DFT results

Calculations on a surface O atom (bonded to 2 Si; 2.3 Å below the surface's top heavy atom; one of 8 alike) of (101)-oriented α-cristobalite SiO2 with 4.9 × 10¹⁴ surface Cl atoms/cm² with r2SCAN+rVV10 yield an internuclear distance of the oxygen-silicon bond of 1.61 angstrom.